DFT results

Q: What does r2SCAN meta-GGA give for Pt₂Pd₄La (I4/mmm)?
A: The plasma energy is 4.94 eV, the root-mean-square Fermi velocity is 5.02 ×10⁵ m/s, the interconnect figure of merit ρλ is 11.4 ×10⁻¹⁶ Ω m², the minimum plasma frequency is 4.44 eV, the Drude plasma energy (maximum over directions) is 5.79 eV and the resistivity scaling figure of merit ρλ for the best axis is 8.68 ×10⁻¹⁶ Ω m².

Q: What does r2SCAN+U give for NpScO₃ (Pnma)?
A: The atomic volume is 13.0 Å3/atom.

Q: What does r2SCAN meta-GGA give for Er4Ni13C4 (Cmmm)?
A: The plasma energy is 2.05 eV, the root-mean-square Fermi velocity is 2.03 ×10⁵ m/s, the interconnect figure of merit ρλ is 26.4 ×10⁻¹⁶ Ω m², the minimum plasma frequency is 1.83 eV, the Drude plasma energy (maximum over directions) is 2.17 eV and the resistivity scaling figure of merit ρλ for the best axis is 24.4 ×10⁻¹⁶ Ω m².

Task: estimate the r2SCAN+rVV10 result for GaBa₂Te (Cmcm).
Answer: DOS at the Fermi level 0.073 per eV per atom